Simulation summary

formula	functional	rigidity modulus [GPa]	Young's modulus of elasticity [GPa]
β-PbTeO3	r2SCAN meta-GGA	21	53